First-principles data

Calculations on the open step along [11-2] on the (111) surface of Pt (space group Fm-3m) (unreconstructed, one layer high, from the vicinal (354) surface with terraces 11.1 Å wide) with DFT (PBEsol) yield a drop in ledge energy per repeat length on geometry optimization of 486 meV, an excess broken bonds over the flat terrace per repeat unit of the step edge (bond length ≤ 3.32 Å) of 4, a period along the step edge of 4.80 Å and a height of the surface step of 2.26 Å.